{"compound": "zinc-blende GaAs", "space_group": "F-43m", "system": "(110) surface, 12.1 Å film", "measured": "surface energy = 0.73 J/m² (single crystal, (110) face, indentation bend fracture)", "method": "DFT-r2SCAN", "E_surf [J m-2]": 0.72}